DFT results

At the DFT-r2SCAN level, Pd2AuSn2 in P-3m1 shows a resistivity times mean free path along worst axis of 21.2 ×10⁻¹⁶ Ω m².